Calculated properties

We ran vdW-DF-cx on O$_5$TaV (Cmcm) (same cell size and shape as TaNbO$_5$) (remark: doubtful: the gap is so narrow that the bands may be crossed or inverted) and found that its computed band-gap energy is 0.1 eV.
We ran LDA on Ge$_2$Se$_3$Sn (P4/mmm) and found that its computed band-gap energy is 0.0 eV.
When Cu$_3$Zn$_2$ (R-3m) (+1.5% isotropic strain within the (0001) plane) is calculated with PBE, the computed band-gap energy is 0.0 eV.
When TiAl3-type Pd$_3$V is calculated with revTPSS (remark: not the ground state), the computed band-gap energy is 0.0 eV.